{"formula": "tetragonal LaPt2CuAl", "sg": "I-4m2", "xc": "r2SCAN", "average partial charge on lanthanum by Bader partitioning [e]": 1.67, "average partial charge on platinum by Bader partitioning [e]": -1.81, "average partial charge on copper by Bader partitioning [e]": 0.07, "average partial charge on aluminum by Bader partitioning [e]": 1.87}
{"formula": "triclinic CuGaBrCl3", "sg": "P1", "xc": "r²SCAN+rVV10", "average partial charge on copper by Bader partitioning [e]": 0.63, "average partial charge on gallium by Bader partitioning [e]": 1.57, "average partial charge on bromine by Bader partitioning [e]": -0.47, "average partial charge on chlorine by Bader partitioning [e]": -0.58}
{"formula": "orthorhombic Sr3Pd2Bi3", "sg": "Cmcm", "xc": "r²SCAN+rVV10", "average partial charge on strontium by Bader partitioning [e]": 1.36, "average partial charge on palladium by Bader partitioning [e]": -0.86, "average partial charge on bismuth by Bader partitioning [e]": -0.79}
{"formula": "Ba3Ga2Ge2", "sg": "C2/m", "xc": "r2SCAN", "average partial charge on barium by Bader partitioning [e]": 1.18, "average partial charge on gallium by Bader partitioning [e]": -0.59, "average partial charge on germanium by Bader partitioning [e]": -1.18}
{"formula": "tetragonal Ti2Nb2Rh", "sg": "I4/mmm", "xc": "r2SCAN", "average partial charge on titanium by Bader partitioning [e]": 1.12, "average partial charge on niobium by Bader partitioning [e]": -0.33, "average partial charge on rhodium by Bader partitioning [e]": -1.59}
{"formula": "triclinic Li2PbOsCl8", "sg": "P-1", "xc": "r²SCAN+rVV10", "average partial charge on lithium by Bader partitioning [e]": 0.90, "average partial charge on lead by Bader partitioning [e]": 1.36, "average partial charge on osmium by Bader partitioning [e]": 1.52, "average partial charge on chlorine by Bader partitioning [e]": -0.59}
{"formula": "tetragonal CaSnN2", "sg": "I-42d", "xc": "r2SCAN", "average partial charge on calcium by Bader partitioning [e]": 1.51, "average partial charge on tin by Bader partitioning [e]": 1.94, "average partial charge on nitrogen by Bader partitioning [e]": -1.72}
{"formula": "RhIrP", "sg": "F-43m", "xc": "r2SCAN", "average partial charge on rhodium by Bader partitioning [e]": 0.01, "average partial charge on iridium by Bader partitioning [e]": -0.22, "average partial charge on phosphorus by Bader partitioning [e]": 0.21}